1. AuV4C2S [P-6m2]: LDA DOS near EF (about ±0.2 eV) 0.673 states/eV per atom